Computed values

optB88-vdW//rev-vdW-DF2 gives the reaction Mo((CH3)3CN)2Cl2* + O* → Mo(CH3C(CH2)(CH3)N)((CH3)3CN)Cl2* + OH* on Mo(110) precovered with 9.1 O per nm² (1.75 nm² cell) (remark: the same calculation in rev-vdW-DF2 missed its lab check on clean surfaces' barriers; an adsorbed state may be short-lived; it may split as it lands) an activation barrier with respect to the separately adsorbed reactants of 1.81 eV.

RPBE//rev-vdW-DF2 predicts that the surface reaction Al(CH₃)₂Cl₂* + Cu* → Al(CH₃)Cl₂* + Cu(CH₃)* on η2-CuAl(001) (setting b < c < a) with a mixed Al/Cu surface termination (remark: the saddle is only one stage's, and another may be higher; DFT didn't follow the whole path) has an activation barrier with respect to the separately adsorbed reactants of 0.73 eV.

optB88-vdW//rev-vdW-DF2 predicts that the Al(C₂H₅)₃* + RuCl₄* → Al(C₂H₅)₃Cl* + RuCl₃* step on the (110) surface of RuAl with mixed Al/Ru termination (remark: the same calculation in rev-vdW-DF2 missed its lab check; close to its periodic image, so may depend on the cell's size; the path's real top is probably higher; only an estimate, as no saddle converged; further bonds break past the saddle) has an activation barrier with respect to the separately adsorbed reactants of 1.80 eV.

r2SCAN+rVV10//rev-vdW-DF2 predicts that the reaction MoH2Cp2* + H* → MoHCp2* + H2* on Mo/Si-terminated tetragonal MoSi2(110) (remark: the same calculation in rev-vdW-DF2 missed its lab check) has an activation barrier with respect to the separately adsorbed reactants of 0.34 eV.

r2SCAN+rVV10//rev-vdW-DF2 gives the reaction Co(acac)2* + H* → Co(acac)* + Hacac* on Co/Si-terminated CoSi2(110) (Hacac: acetylacetone (enol), acac: acetylacetonate) (remark: the same calculation in rev-vdW-DF2 missed its lab check; a lower path, on which other bonds change too, may exist; only an estimate, as no saddle converged) an activation barrier with respect to the separately adsorbed reactants of 2.24 eV.

r2SCAN+rVV10//rev-vdW-DF2 gives the surface reaction CHC(ads) + O(ads) → C2(ads) + OH(ads) on Ir(100) (remark: the same calculation in rev-vdW-DF2 missed its lab check) an activation barrier with respect to the separately adsorbed reactants of 1.22 eV.

RPBE//rev-vdW-DF2 predicts that the elementary step NH₂* + O* → NH* + OH* on Hf/N-terminated HfN(100) has an activation barrier with respect to the separately adsorbed reactants of 0.51 eV.

rev-vdW-DF2 predicts that the reaction Cu(acac)2* + H* → Cu(acac)* + Hacac* on Al/Cu-terminated θ-CuAl2(101) (Hacac: acetylacetone (enol), acac: acetylacetonate) (remark: this method missed its lab check; the path may rise further; the barrier may be far too high, as the path may not begin at the reactant's lowest pose; only an estimate, as no saddle converged) has an activation barrier with respect to the separately adsorbed reactants of 1.34 eV.

r2SCAN+rVV10//rev-vdW-DF2 gives the reaction NiCp2* + H* → Ni(Cp)* + CpH* on Ni/Si-terminated NiSi(010) (axes b < a < c) (remark: the same calculation in rev-vdW-DF2 missed its lab check; the path may rise further; a much lower path may exist; only an estimate, as no saddle converged) an activation barrier with respect to the separately adsorbed reactants of 1.60 eV.

rev-vdW-DF2 predicts that the elementary step H₂O(ads) + O(ads) → 2 OH(ads) on Ru(101̄5) precovered with 8.9 O atoms/nm² (1.35 nm² cell) (remark: this method missed its lab check on clean surfaces' barriers; the layer rearranges into a higher form than its reference, and a lower one may exist; the search may have missed a lower arrangement of the layer) has an activation barrier with respect to the separately adsorbed reactants of 0.35 eV, an activation energy of the reverse reaction from the separately adsorbed products of 0.49 eV and a ΔEa,app (covered − clean), with gas-phase reference states of 1.01 eV.

rev-vdW-DF2 gives the reaction NiCp(NO)* + O* → Ni(NO)* + cyclo[CH(O)CHCHCHCH]* on Ni(111) (remark: this method missed its lab check; the barrier may be too low, as DFT didn't follow the whole path; only an estimate, as no saddle converged) an activation barrier with respect to the separately adsorbed reactants of 2.13 eV.

rev-vdW-DF2 gives the reaction Al(CH3)2Cl* + NiCl2* → Al(CH3)2Cl2* + NiCl* on Al/Ni-terminated NiAl(110) (remark: this method missed its lab check; further bonds break past the saddle) an activation barrier with respect to the separately adsorbed reactants of 0.25 eV.

optB88-vdW//rev-vdW-DF2 gives the reaction N2H4* + Cl* → NH2NH* + HCl* on Rh(211) precovered with 5.6 Cl per nm² (1.07 nm² cell) (remark: the same calculation in rev-vdW-DF2 missed its lab check on clean surfaces' barriers) an activation barrier with respect to the separately adsorbed reactants of 1.54 eV, an activation energy of the reverse reaction from the separately adsorbed products of 0.78 eV and a ΔEa,app (covered − clean), with gas-phase reference states of 0.73 eV.

optB88-vdW//rev-vdW-DF2 predicts that the reaction Al(CH3CH(CH2)CH3)3Cl* + NiCl* → Al(CH3CH(CH2)CH3)2Cl* + Ni(CH3CH(CH2)CH3)Cl* on Al-terminated Ni2Al3(10-11) (remark: the same calculation in rev-vdW-DF2 missed its lab check; the saddle is only one stage's, and another may be higher; DFT didn't follow the whole path; the saddle is mainly another motion than the bond's breaking) has an activation barrier with respect to the separately adsorbed reactants of 0.71 eV.

optB88-vdW//rev-vdW-DF2 gives the reaction IrCl(CO)3* + H* → Ir(CO)3* + HCl* on Si-terminated IrSi(011) (axes b < a < c) precovered with 10.2 H per nm² (1.57 nm² cell) (remark: the same calculation in rev-vdW-DF2 missed its lab check on clean surfaces' barriers; the layer rearranges into a higher form than its reference, and a lower one may exist; only an estimate, as no saddle converged) an activation barrier with respect to the separately adsorbed reactants of 1.51 eV and a ΔEa,app (covered − clean), with gas-phase reference states of 1.33 eV.

RPBE//rev-vdW-DF2 gives the surface step WCl₅* + Si* → WCl₄* + SiCl* on the Si-terminated tetragonal WSi₂(112) surface carrying 14.5 preadsorbed Si per nm² (1.24 nm² cell) (remark: the barrier may be too high, as the path starts above the reactants' lowest state; the surface itself rearranges; the search may have missed a lower arrangement of the layer; the path may rise further; only an estimate, as no saddle converged; further bonds break past the saddle) an activation barrier with respect to the separately adsorbed reactants of 1.86 eV.